Simulation summary

| formula | space group | theory | mean atomic volume [Å3/atom] |
|---|---|---|---|
| ordered Nb2CSe0.5S0.5Te | Cm, #8 | r2SCAN+D3(BJ) | 18 |